compound & symmetry & system & functional & volume change (at 21% shear strain) [%] & volume change (at 22.8% shear strain) [%] & volume change (at 24.5% shear strain) [%] \\
\hline
AlN (aluminum nitride) & #186 & ordered substitutional alloy with Mg occupying 1/8 of the Al sites, wurtzite structure, neutral Al7MgN8 cell of symmetry P3m1, in shear on (10-10) along [-12-10], other stresses relaxed & r2SCAN & -2.2 & -2.7 & -3.4 \\